When an O atom (neighbours Ga at 1.88 Å (which has 4 O), Ga at 1.88 Å (3 O), Ga at 1.97 Å (5 O); 2.94 Å from the defect) at an O vacancy (charge +1; the missing O was bonded to 1 In and 2 Ga; nearest metals Ga at 1.8 Å, Ga at 2.0 Å, In at 2.1 Å, Ga at 3.6 Å and Ga at 3.6 Å) in amorphous indium gallium oxide with an atomic In:Ga ratio of 1:5 is calculated with LAK on r2SCAN geometries (remark: not checked against measurements; a learned potential made the glass; this form is never the stable one in HSE06), the ¹⁷O Fermi contact term is -42.1 MHz, the ¹⁷O hyperfine tensor eigenvalue closest to zero is -32.2 MHz, the ¹⁷O hyperfine tensor eigenvalue of second-largest magnitude is -32.6 MHz and the largest-magnitude principal value of the ¹⁷O hyperfine tensor is -61.5 MHz.
We ran LAK on r2SCAN geometries on an O atom (bonded to 1 In, 1 Ga and 1 Zn; 2.39 Å from the defect) at interstitial H (charge +1; as a hydroxyl; nearest metals Zn at 2.5 Å, In at 2.7 Å, Ga at 2.8 Å, Ga at 3.0 Å and In at 3.1 Å) in a-InGaZnO (In:Ga:Zn = 3:1:2) (remark: such values missed their lab check; a learned potential made the glass; the structure isn't a minimum in HSE06) and found that its nuclear quadrupole coupling constant C_Q of ¹⁷O is 4.48 MHz.
We ran r2SCAN+rVV10//rev-vdW-DF2 on Mo(NH)F/β-Mo2N(001) (mixed Mo/N termination) (remark: the same calculation in rev-vdW-DF2 missed its lab check) and found that its formation energy taking Mo(s), HF(g), NH3(g) and H2(g) as the reference states is -1.54 eV.
We ran PBEsol on HSE06 geometries on a Ta interstitial (Ta_i) in monoclinic HfO2 (charge -2, spin 1/2, about C1 symmetry, nucleus: Ta with 5 O at 2.12 to 2.22 Å and 3 Hf at 2.56 to 2.84 Å, part of the defect and with the most spin) (remark: transition-metal guests' couplings missed their lab check; this charge is never the stable one; the orbital term is left out, and may be large; the isotropic part lacks core polarization) and found that its axial component b of the ¹⁸¹Ta hyperfine tensor (A∥ = A_iso + 2b) is 41.4 MHz.